Computed values

compound & symmetry & method & bulk modulus K [GPa] \\
\hline
PtGe$_{3}$O$_{8}$ & P$\bar{4}$2$_{1}$m, No. 113 & r2SCAN & 252 \\